crystal, symmetry, system, functional, remark, result, expt.
TiGeO₄, "C2/m, monoclinic", "(100) surface plane, 14.0 Å film", r²SCAN, -, electron affinity 4.08 eV, -
Zr₆GaAl, "P-6m2, hexagonal", "neutral aluminum-on-gallium antisite (AlGa), 48-atom cell", SG4, -, density of states within about 0.4 eV of the Fermi level 0.915 states/eV per atom, -
HfZrSSe₃, "Cm, monoclinic", "2D sheet, 1 layer", r²SCAN+D3(BJ), -, electron affinity 5.18 eV, -
double perovskite Ba2CdWO6, Fm-3m, "Ga substituting for Cd, 1 in 4", PBEsol, doubtful, substitution energy 0.43 eV, -
Ca₃Ni₈In, "R3m, rhombohedral", "manganese-for-nickel substitution (MnNi) (site 3 of 4), 12.5% Mn", optB88-vdW, -, density of states within about 0.4 eV of the Fermi level 0.742 states/eV per atom; spin polarisation near the Fermi level -9.12 %; net spin moment of the cell 3.93 μB; largest spin moment on one atom 3.129 μB, -
Na₃LuCl₆, "R3, rhombohedral", -, r²SCAN, -, lattice constant a 6.898 Å; lattice constant c 18.57 Å, -
KTaO3, C2/m, -, SOGGA11-X, -, theoretical widest gap near the Fermi level 7.913 eV; theoretical gap between filled and empty levels 7.913 eV, "KTaO3 (perovskite, Pm-3m): band gap = 3.5 eV (approximate)"
Yb2GdIn3, P-3m1, -, PBEsol, -, volume 26.0 Å³ per atom, -